compound	case	functional	remark	result
IrF2* + H* → IrF* + HF* step on the (100) surface of Ir	-	harmonic transition-state theory on optB88-vdW//rev-vdW-DF2	the same calculation in rev-vdW-DF2 missed its lab check on barriers	log10 of the forward rate constant in s⁻¹ at 200 °C, per site at unit coverages 7.3; log10 of the forward rate constant in s⁻¹ at 300 °C, per site at unit coverages 8.3; log10 of the forward rate constant in s⁻¹ at 400 °C, per site at unit coverages 8.9; log10 of the reverse rate constant in s⁻¹ at 300 °C, per site at unit coverages 4.9
step NH3* + O* → NH2* + OH* on NiAl(100) with Al termination	-	harmonic transition-state theory on optB88-vdW//rev-vdW-DF2	the same calculation in rev-vdW-DF2 missed its lab check on barriers; a lower minimum lies just before the saddle	log10 of the forward rate constant in s⁻¹ at 200 °C, per site at unit coverages 12.6; log10 of the forward rate constant in s⁻¹ at 300 °C, per site at unit coverages 12.4; log10 of the forward rate constant in s⁻¹ at 400 °C, per site at unit coverages 12.3
the reaction CpH* → (Cp)* + H* on Al/Cu-terminated η2-CuAl(001) (axes b < c < a)	-	harmonic transition-state theory on optB88-vdW//rev-vdW-DF2	the same calculation in rev-vdW-DF2 missed its lab check on barriers	log10 k_fwd (s⁻¹) at 200 °C 6.0; log10 k_fwd (s⁻¹) at 300 °C 7.3; log10 k_fwd (s⁻¹) at 400 °C 8.3; log10 of the reverse rate constant in s⁻¹ at 300 °C, per site at unit coverages 6.3; log10 of the probability of reaction per surface impingement from the gas at 300 °C 0.0
reaction Rh(EtCp)(cod)* → Rh(cod)* + (EtCp)* on Rh(111) precovered with 10.2 H per nm²	1.57 nm² cell, cod: 1,5-cyclooctadiene	harmonic transition-state theory on rev-vdW-DF2	this method missed its lab check on clean surfaces' barriers; the path may rise further; only an estimate, as no saddle converged; may be too fast, as any rise to the separated fragments isn't counted	log10 k_fwd (s⁻¹) at 200 °C 8.0; log10 k_fwd (s⁻¹) at 300 °C 8.7; log10 k_fwd (s⁻¹) at 400 °C 9.2